Q: What does optPBE-vdW give for Fe(Pt)^0 in Fe3Mn2Ni2Pt (Pm) (32-atom supercell)?
A: The mean density of states in a window of roughly ±0.4 eV centred on E_F is 1.180 states/eV per atom, the spin polarisation of the electronic states near the Fermi level is -26.72 %, the net magnetic moment of the simulation cell (spin only) is 67.21 μB and the max. atomic spin moment m_s is 3.241 μB.

Q: What does r²SCAN+rVV10 give for Co4Ge4V3W (Pm)?
A: The mean density of states in a window of roughly ±0.4 eV centred on E_F is 0.759 states/eV per atom and the formation energy referenced to the Pnma phases of VCoGe and WCoGe is -5.771 meV atom⁻¹.

Task: estimate the SCAN+rVV10 result for a neutral In vacancy in Pd9AuIn2 (P4/mmm) (24-atom cell).
Answer: mean density of states in a window of roughly ±0.4 eV centred on E_F 0.909 states/eV per atom

Q: What does optPBE-vdW give for Sn(Zr) (6-fold site) in AlN2Zr3 (P6_3/mmc) (1 out of 24) (remark: doubtful: the cell's symmetry or starting geometry may have kept it from a lower structure)?
A: The mean density of states in a window of roughly ±0.4 eV centred on E_F is 0.460 states/eV per atom.

Q: What does optB88-vdW give for a neutral Y vacancy in YHf2Rh3 (P4/mmm) (24-atom cell)?
A: The mean density of states in a window of roughly ±0.4 eV centred on E_F is 0.641 states/eV per atom.

Task: estimate the DFT-HSE06 result for Cd(Mn) in orthorhombic Al6Mn (1 out of 6).
Answer: mean density of states in a window of roughly ±0.4 eV centred on E_F 0.254 states/eV per atom

Task: estimate the HISS result for Au8CuIn2 (Immm).
Answer: mean density of states in a window of roughly ±0.4 eV centred on E_F 0.250 states/eV per atom

Q: What does DFT-PBEsol give for V(B)^0 (site 1 of 3) in B4UW (Cmmm) (24-atom supercell)?
A: The mean density of states in a window of roughly ±0.4 eV centred on E_F is 0.913 states/eV per atom, the spin polarisation of the electronic states near the Fermi level is 10.87 % and the max. atomic spin moment m_s is 0.467 μB.

Task: estimate the DFT (LDA) result for Ti2S3 (P-31c).
Answer: mean density of states in a window of roughly ±0.4 eV centred on E_F 0.661 states/eV per atom

Task: estimate the DFT-PBEsol result for Ge2Mg2Rh3 (R-3m).
Answer: mean density of states in a window of roughly ±0.4 eV centred on E_F 0.413 states/eV per atom

Q: What does r²SCAN-L give for B3RhW3 (Cmcm)?
A: The mean density of states in a window of roughly ±0.4 eV centred on E_F is 0.409 states/eV per atom.

Q: What does DFT (LDA) give for V(Ni)^0 (next to 9 Ni and 1 P) in LaNi8P2 (C2/m) (33-atom supercell)?
A: The mean density of states in a window of roughly ±0.4 eV centred on E_F is 0.772 states/eV per atom.

Q: What does HSE12 give for Zn(Ni) (next to 4 B, 4 Fe and 7 Ni) in B2FeNi3 (C2) (8.33% Zn substitution)?
A: The mean density of states in a window of roughly ±0.4 eV centred on E_F is 0.227 states/eV per atom, the spin polarisation of the electronic states near the Fermi level is -15.76 %, the net magnetic moment of the simulation cell (spin only) is 11.77 μB and the max. atomic spin moment m_s is 3.101 μB.

Q: What does r²SCAN+SOC give for Ge(Si) (next to 6 Sc and 3 Zr) in ScSiZr (P31m) (1 out of 18)?
A: The mean density of states in a window of roughly ±0.4 eV centred on E_F is 0.992 states/eV per atom.

Task: estimate the HSE03 result for MoN6Nb3Zr2 (Amm2).
Answer: mean density of states in a window of roughly ±0.4 eV centred on E_F 0.283 states/eV per atom

Task: estimate the DFT (LDA) result for Ag(Pd) in HfPd (Cmcm) (1 out of 12).
Answer: mean density of states in a window of roughly ±0.4 eV centred on E_F 0.774 states/eV per atom

Q: What does HSEsol+SOC give for ordered Ir2Si0.5Ge0.5 (Pmn2_1)?
A: The mean density of states in a window of roughly ±0.4 eV centred on E_F is 0.371 states/eV per atom.

Task: estimate the DFT-HSE06 result for Pd substituting for Cu in CaCuO2 (P4/mmm) (1 in 8).
Answer: mean density of states in a window of roughly ±0.4 eV centred on E_F 0.143 states/eV per atom

Task: estimate the DFT-HSE06 result for Pd(Ag)^0 in Ag2Au9Pd (P4/mmm) (24-atom supercell).
Answer: mean density of states in a window of roughly ±0.4 eV centred on E_F 0.248 states/eV per atom

Q: What does DFT-PBEsol give for RbUCuS3 (Cmcm)?
A: The mean density of states in a window of roughly ±0.4 eV centred on E_F is 0.957 states/eV per atom, the spin polarisation of the electronic states near the Fermi level is 97.04 % and the max. atomic spin moment m_s is 1.768 μB.

Q: What does WC give for V(Ti)^0 (next to 2 C and 4 O) in CO5Ti4 (P-1) (30-atom supercell)?
A: The mean density of states in a window of roughly ±0.4 eV centred on E_F is 0.257 states/eV per atom.

Q: What does AM05 give for Ni(Au) in AuHf4Pt3 (Pm) (1 out of 4)?
A: The mean density of states in a window of roughly ±0.4 eV centred on E_F is 0.675 states/eV per atom.

Q: What does DFT-r2SCAN give for Pt substituting for Au (10-fold site) in Au2CuSn (R3m) (1 in 16)?
A: The mean density of states in a window of roughly ±0.4 eV centred on E_F is 0.330 states/eV per atom.

Q: What does DFT-r2SCAN give for La4PS2Se (I-4m2)?
A: The mean density of states in a window of roughly ±0.4 eV centred on E_F is 0.482 states/eV per atom, the G_VRH is 43.87 GPa, the E_VRH is 111.1 GPa, the formation energy referenced to the I4/mmm phases of La4PSe3 and La4PS3 is 8.014 meV atom⁻¹, the Voigt-Reuss-Hill Poisson ratio ν_VRH is 0.266 and the polycrystalline longitudinal sound velocity is 4.940 km/s.

Q: What does DFT-PBEsol give for AlRe8TiZr2 (P3m1)?
A: The mean density of states in a window of roughly ±0.4 eV centred on E_F is 0.792 states/eV per atom and the formation energy referenced to the P3m1 phases of Ti3Re8Al and Zr3Re8Al is -0.863 meV atom⁻¹.

Q: What does rMGGAC give for CrMo5N8W2 (P3m1)?
A: The mean density of states in a window of roughly ±0.4 eV centred on E_F is 0.444 states/eV per atom.

Q: What does DFT (LDA) give for O(N) in NTiZr3 (R-3m) (1 out of 7)?
A: The mean density of states in a window of roughly ±0.4 eV centred on E_F is 0.938 states/eV per atom.

Task: estimate the DFT-PBEsol result for In(Mo) in CGaMo2 MAX phase (1 out of 16).
Answer: mean density of states in a window of roughly ±0.4 eV centred on E_F 0.570 states/eV per atom

Q: What does DFT-PBEsol give for Al3GaIr2Zr2 (Cm)?
A: The mean density of states in a window of roughly ±0.4 eV centred on E_F is 0.514 states/eV per atom and the formation energy referenced to the Cmcm phases of ZrIrGa2 and ZrIrAl2 is -1.562 meV atom⁻¹.

Task: estimate the DFT-r2SCAN result for a neutral Ag vacancy (site 2 of 2) in MgAg6Al (P-6m2) (24-atom cell) (remark: doubtful).
Answer: mean density of states in a window of roughly ±0.4 eV centred on E_F 0.309 states/eV per atom

Q: What does N12 give for N(i)^0 in Co2Sb3 (R-3c) (30-atom supercell) (remark: doubtful: the average over energy may be far from the value at the Fermi level itself, and can even change the other way)?
A: The mean density of states in a window of roughly ±0.4 eV centred on E_F is 0.657 states/eV per atom.

Q: What does DFT-r2SCAN give for Al(Fe) (8-fold site) in Fe5Ge3 (P6_3/mcm) (1 out of 20)?
A: The mean density of states in a window of roughly ±0.4 eV centred on E_F is 0.592 states/eV per atom, the spin polarisation of the electronic states near the Fermi level is -41.99 %, the net magnetic moment of the simulation cell (spin only) is 45.27 μB and the max. atomic spin moment m_s is 2.849 μB.